compound  case  functional  distance from Pt to O (the 3 nearest O) [Å]  stretching force constant between Pt and O (the 3 nearest O) [eV/Å²]  distance from Pt to O (the 4th to 6th nearest O) [Å]  stretching force constant between Pt and O (the 4th to 6th nearest O) [eV/Å²]
corundum (aluminum oxide)  platinum at the aluminum position, charge state +1  DFT (PBEsol)  1.99  16.3  2.00  15.1